PbBiFeTiO6 (R3) | r2SCAN+U, with HSE06's ε∞ | maximum longitudinal piezoelectric voltage coefficient 103.6 mV m/N | maximum thickness-mode coupling k_t² for longitudinal bulk acoustic waves 39.9 % | largest squared coupling factor of the thickness-shear mode 58.4 % | highest thin-film figure of merit for energy harvesting (e31,f²/ε) 43.6 GPa